DFT results

compound & system & functional & remark & directionally averaged hole effective mass (harmonic mean) [m_0] & E$_{strained}$ − E$_{unstrained}$ [meV atom⁻¹] \\
\hline
cubic barium titanate & -2.4% biaxial strain in (001), no Poisson relaxation & r²SCAN & doubtful & 1.170 & 22.30 \\